formula; symmetry; system; functional; strain energy per atom [meV atom⁻¹]; mean in-plane normal stress in the tension-positive convention [GPa]
AlB2N2P; Cm; (001) in-plane biaxial strain of +1%, no out-of-plane cell relaxation; PBE+D3(BJ); 1.653; 2.451